Computed values

SCAN+rVV10 gives trigonal PdAuSnBi in P3m1, trigonal a mean density of states in a window of roughly ±0.2 eV centred on E_F of 0.402 states/eV per atom and an average v_F of 9.234 10⁵ m/s. HSE12 gives trigonal MnHfSb2 in P-3m1, trigonal a mean density of states in a window of roughly ±0.2 eV centred on E_F of 0.268 states/eV per atom, a spin polarization near E_F of -4.81 % and a maximum atom-resolved spin moment of 4.206 Bohr magnetons. r²SCAN gives cubic ScRhCuAl(1 1 0) in F-43m, cubic (slab thickness = 8.7 Å) a mean density of states in a window of roughly ±0.2 eV centred on E_F of 0.558 states/eV per atom. SOGGA predicts that an atomically thin sheet of monoclinic TaCo2Te3 in P2_1/m, monoclinic (2 layers thick) has a mean density of states in a window of roughly ±0.2 eV centred on E_F of 0.682 states/eV per atom, a spin polarization near E_F of -48.35 % and a maximum atom-resolved spin moment of 1.291 Bohr magnetons. BLYP gives a (11-20)-oriented slab of BaAg2Al (slab thickness of about 11 Å, indexed in the ordered cell, Ag atoms nearest the surface replaced with Li) a mean density of states in a window of roughly ±0.2 eV centred on E_F of 0.754 states/eV per atom. r2SCAN+SOC predicts that the (110) surface of CuInSn2 in P4/mmm (9.1 Å film) (remark: doubtful) has a mean density of states in a window of roughly ±0.2 eV centred on E_F of 0.388 states/eV per atom. HSE06 predicts that orthorhombic Ti5Ru6Al(0 0 1) in Immm, orthorhombic (slab thickness = 19.3 Å) has a mean density of states in a window of roughly ±0.2 eV centred on E_F of 0.256 states/eV per atom. r²SCAN gives InGaAsSb in P4mm a mean density of states in a window of roughly ±0.2 eV centred on E_F of 0.342 states/eV per atom and an average v_F of 8.461 10⁵ m/s. r2SCAN+SOC predicts that the (100) surface of BaGa3Al in I4mm (9.1 Å film) has a mean density of states in a window of roughly ±0.2 eV centred on E_F of 0.518 states/eV per atom. vdW-DF-C09 predicts that the (110) surface of ScPt5Zn4 in P4/mmm (4.1 Å film) has a mean density of states in a window of roughly ±0.2 eV centred on E_F of 0.426 states/eV per atom. PBEsol predicts that the (100) surface of HfTiZnGa in I-4m2 (4.1 Å film) has a mean density of states in a window of roughly ±0.2 eV centred on E_F of 1.958 states/eV per atom. r²SCAN predicts that trigonal Sr2PtIn6(10-10) in P-3m1, trigonal (slab thickness = 11.4 Å) (remark: doubtful) has a mean density of states in a window of roughly ±0.2 eV centred on E_F of 0.453 states/eV per atom. PBEsol predicts that Mg4IrCu2 in R-3m has a mean density of states in a window of roughly ±0.2 eV centred on E_F of 0.432 states/eV per atom, a modulus of rigidity (Hill average) of 31.86 GPa, a VRH Young's modulus of 83.62 GPa, a stiffness matrix element C11 of 126.9 GPa, a stiffness matrix element C12 of 74.57 GPa and a stiffness matrix element C13 of 40.67 GPa. MGGAC predicts that the (001) surface of bct Sn in I4/mmm (11.8 Å film) (remark: doubtful) has a mean density of states in a window of roughly ±0.2 eV centred on E_F of 0.532 states/eV per atom. PBEsol gives trigonal Mg6Pd2Cu in P-3m1, trigonal a mean density of states in a window of roughly ±0.2 eV centred on E_F of 0.360 states/eV per atom, a modulus of rigidity (Hill average) of 20.60 GPa, a VRH Young's modulus of 56.05 GPa, a stiffness matrix element C11 of 123.6 GPa, a stiffness matrix element C12 of 55.08 GPa and a stiffness matrix element C13 of 32.25 GPa. LDA gives an atomically thin sheet of hexagonal VSe2 in P-6m2, hexagonal (3 layers thick) a mean density of states in a window of roughly ±0.2 eV centred on E_F of 0.672 states/eV per atom, a spin polarization near E_F of -16.45 % and a maximum atom-resolved spin moment of 0.718 Bohr magnetons.